First-principles data

Crystal; Case; Theory; Remark; Result
Zr–CH3C(CH2)CH3 bond cleavage in Zr(CH3C(CH2)CH3)Cl3* to ZrCl3* + CH3C(CH2)CH3* on the Al-terminated (110) surface of D023-ZrAl3; -; optB88-vdW//rev-vdW-DF2; this method puts whole depositions too far uphill; ΔrE for separately adsorbed species 0.45 eV
Pt(111) with no preadsorbed species; "band of the Pt-O stretch of O bonded to Mo and Pt (mixed with the skeletal bend at Mo bonded to Cl, two O and three Pt; one mode per cell) at the reacting site after the step MoO2Cl2 → MoO2Cl* + Cl*, slab model with a cell area of 1.1 nm²"; GGA-PBEsol; "such values missed their lab check in r2SCAN+rVV10; the product may have lower forms"; harmonic frequency ω 370 1/cm
In-Ga-Zn oxide (amorphous, 10:1:1 metal atomic ratio); "In atom (bonded to 6 O; 3.02 Å from the defect) at an O vacancy holding two H (charge +2; as one H on metal and a hydroxyl; the missing O was bonded to 3 In and 1 Ga; nearest metals Ga at 1.8 Å, In at 2.2 Å, In at 2.5 Å, In at 2.8 Å and In at 3.6 Å)"; LAK on r2SCAN geometries; "such values missed their lab check, which had only other elements; a learned potential made the glass; includes a lasting rearrangement of the glass"; C_Q(¹¹⁵In) -160 MHz
bare NiSi (010) substrate (Pnma axes, b < a, c); "surface Si atom (bonded to 4 Ni and Si, and to Hf of the adsorbate; 0.2 Å above the adsorbate-free surface's top heavy atom) beside intact adsorbed Hf(NMe2)4, surface coverage 0.44 nm⁻²"; r2SCAN on r2SCAN+rVV10 geometries; "the thin slab distorts; the surface is metastable, as it has a lower form; partly dissociated, with a bond stretched by over 18%"; "Q_Bader of Si (ground state) -0.02 e; atoms-in-molecules (AIM) charge on Si with the core vacancy present and its charge counted -0.70 e"